Computed values

Compound	Space group	System	Method	Remark	Result
CuAu-ordered GaAs₀.₅Sb₀.₅	-	-	DFT-PBEsol	-	mean atomic volume 25.6 A^3/atom
2H-WSSe	-	-	SCAN	doubtful: it includes the strain energy of another functional's geometry	relative energy vs. P6̄m2 ordering -5.485 meV per atom
AgZn₂GaO₄	P2/m	-	DFT (LDA)	-	calculated smallest valence-to-conduction band gap at the same k-point 0.941 eV
Na₉Ga₄	Cmcm	-	DFT-r2SCAN	-	calculated density 2.401 g cm⁻³; average distance from each atom to its closest neighbor 2.891 Å; lattice parameter a 5.339 Å; b 9.252 Å; unit-cell parameter c 27.20 Å; Ga-site bond distance averaged over the first neighbor shell 3.060 Å
ordered Si₀.₅Ge₀.₅	Pmma	-	PET-MAD-S 1.6 (machine-learned potential)	-	GH 47.86 GPa; E_VRH 119.1 GPa
ordered Hg₀.₅Cd₀.₅Se₀.₂₅S₀.₂₅Te₀.₅	Pmm2	-1% biaxial strain in the (001) plane	DFT (LDA)	-	longest center-to-vertex distance in the Hg coordination polyhedron 2.770 Å; lattice strain Δd/d0 of the (001) planes 1.459 %
Mg₂Sn₃O₅	I4̄m2	at 12 GPa	DFT-PBE	-	mean atomic volume 14.3 A^3/atom
Ti2Ni2AlSb	R3m	+1.6% biaxial strain in the (0001) plane, other dimensions held	DFT-PBEsol	-	strain energy 7.606 meV per atom; ⟨σ∥⟩ (tension positive) 4.921 GPa
ordered Hg₀.₂₅Zn₀.₇₅Te	P3m1	-	HSE06@PBE	-	calculated band-gap energy 1.00 eV
MgZnO2	P3m1	+2% uniaxial strain along [0001]	DFT-PBEsol	-	mean atomic volume 11.9 A^3/atom
ordered Ga₀.₇₅Al₀.₂₅As	Cm	-	GFN1-xTB (tight binding)	-	mean atomic volume 23.4 A^3/atom
HfZr₂TaSe₈	P2/m	-3.6% uniaxial strain along [001]	PBE+D3(BJ)	-	density of states within about 0.4 eV of the Fermi energy 0.289 states/eV per atom; strain energy 6.113 meV per atom; σ_uniaxial (tensile > 0) -2.441 GPa
hcp Os	-	at 2.5 GPa	LAK	-	density of states within about 0.2 eV of the Fermi energy 0.557 states/eV per atom; avg. Fermi velocity vF 8.208 10⁵ m/s
ScInAlN₃	I4mm	-	DFT-PBEsol	-	lattice parameter a 3.150 Å; unit-cell parameter c 13.14 Å; calculated density 5.829 g cm⁻³; average distance from each atom to its closest neighbor 2.078 Å
RuNiSi2	P21	+1% biaxial strain in the (001) plane	DFT-PBEsol	-	mean atomic volume 12.1 A^3/atom
SrCuP	P6₃/mmc	-	DFT-r2SCAN	-	density of states within about 0.2 eV of the Fermi energy 0.066 states/eV per atom